Calculated properties

ordered K₀.₅Rb₀.₅CdIrCl₆ (space group C2, monoclinic) by hybrid DFT (HSE06) → energy of mixing from RbCdIrCl6 and KCdIrCl6 in the P312 structure 1.190 meV/atom